Computed values

HISS gives Hf1 N4 U3 in #221 a density of states within about 0.4 eV of the Fermi level of 0.344 states/eV per atom, a spin polarisation near the Fermi level of 3.09 % and a largest spin moment on one atom of 1.809 μB.
GGA-PBEsol gives a neutral B interstitial in ZrMn2B2 in I4/mmm (25-atom cell) a density of states within about 0.4 eV of the Fermi level of 0.790 states/eV per atom, a spin polarisation near the Fermi level of 23.79 %, a net spin moment of the cell of 6.928 μB and a largest spin moment on one atom of 1.012 μB.
DFT-LDA gives Al1 Au2 Hg1 Sc4 in #12 a density of states within about 0.4 eV of the Fermi level of 0.837 states/eV per atom.
r²SCAN gives HfCoGe in P-62c a density of states within about 0.4 eV of the Fermi level of 0.405 states/eV per atom.
r²SCAN predicts that Co3 Zn1 in #187 has a density of states within about 0.4 eV of the Fermi level of 0.731 states/eV per atom, a spin polarisation near the Fermi level of -61.53 % and a largest spin moment on one atom of 1.928 μB.
GGA-PBEsol predicts that substitutional yttrium on the molybdenum site in Mo1 P2 in #36 (site fraction 1/12) has a density of states within about 0.4 eV of the Fermi level of 0.244 states/eV per atom.
HSE12 gives In7 Rh5 in #107 a density of states within about 0.4 eV of the Fermi level of 0.410 states/eV per atom.
TM gives a neutral barium vacancy in Ba2 Ca1 O6 Ta1 in #12 (30-site supercell) a density of states within about 0.4 eV of the Fermi level of 0.924 states/eV per atom.